1. Ca<sub>2</sub>AuZn<sub>3</sub> [Fmmm]: r²SCAN reflectance at a wavelength of 450 nm 65 %, reflectance at a wavelength of 550 nm 64 %, reflectance at a wavelength of 633 nm 72 %, reflectance at a wavelength of 650 nm 76 %